Calculated properties

W2RuPt (P4/mmm)
functional: r2SCAN
stiffness coefficient c11: 467 GPa
stiffness coefficient c12: 298 GPa
stiffness coefficient c13: 220 GPa
stiffness coefficient c33: 545 GPa
stiffness coefficient c44: 220 GPa
stiffness coefficient c66: 288 GPa